DFT results

According to r²SCAN, ZrCuF$_6$(100) surface (P$\bar{1}$, triclinic) (outermost layer a half layer of Cu, subsurface F, from the bulk band edges) has an ionization potential of 8.03 eV. According to r²SCAN, Ir$_7$Mg$_4$As$_6$ (Im$\bar{3}$m, cubic) has a theoretical band gap E$_g$ of 0.00 eV.